harmonic transition-state theory on optB88-vdW//rev-vdW-DF2 gives the decomposition of chemisorbed or physisorbed Ti(NH3)Cl2 to surface-bound Ti(NH3)Cl and Cl on N/Ti-terminated TiN(100) (remark: the same calculation in rev-vdW-DF2 missed its lab check on barriers) a 200 °C forward rate constant, log10(k/s⁻¹) of 1.5, a 300 °C forward rate constant, log10(k/s⁻¹) of 3.6 and a 400 °C forward rate constant, log10(k/s⁻¹) of 5.0.

harmonic transition-state theory on rev-vdW-DF2 predicts that the reaction Rh(Me-amd)* + H* → Rh* + HMe-amd* on Si-terminated MnP-type RhSi(011) (axes b < a < c) (HMe-amd: N,N'-dimethylacetamidine, Me-amd: N,N'-dimethylacetamidinate) (remark: this method missed its lab check on barriers; the saddle is only one stage's, and another may be higher; DFT didn't follow the whole path) has a log10 of the forward rate constant in s⁻¹ at 200 °C, per site at unit coverages of 4.5, a log10 of the forward rate constant in s⁻¹ at 300 °C, per site at unit coverages of 5.9, a log10 of the forward rate constant in s⁻¹ at 400 °C, per site at unit coverages of 6.9 and a log10 of the reverse rate constant in s⁻¹ at 300 °C, per site at unit coverages of 9.8.

harmonic transition-state theory on optB88-vdW//rev-vdW-DF2 gives the MoCl4* + SiCl3* → MoCl3* + SiCl4* step on the (112) surface of tetragonal MoSi2 with Si termination (remark: the same calculation in rev-vdW-DF2 missed its lab check on barriers; the surface itself rearranges; only an estimate, as no saddle converged) a log10 of the forward rate constant in s⁻¹ at 200 °C, per site at unit coverages of -0.4, a log10 of the forward rate constant in s⁻¹ at 300 °C, per site at unit coverages of 1.8, a log10 of the forward rate constant in s⁻¹ at 400 °C, per site at unit coverages of 3.3 and a log10 of the reverse rate constant in s⁻¹ at 300 °C, per site at unit coverages of -2.7.

harmonic transition-state theory on rev-vdW-DF2 gives the reaction SiH2Cl2* → SiHCl2* + H* on Ru/Si-terminated CsCl-type RuSi(110) (remark: this method missed its lab check on barriers; it probably has a faster way to split) a 200 °C forward rate constant, log10(k/s⁻¹) of 10.8, a 300 °C forward rate constant, log10(k/s⁻¹) of 11.3, a 400 °C forward rate constant, log10(k/s⁻¹) of 11.6, a log10 of the reverse rate constant in s⁻¹ at 300 °C, per site at unit coverages of 10.3 and a log10 of the reactive sticking probability at 300 °C of 0.0.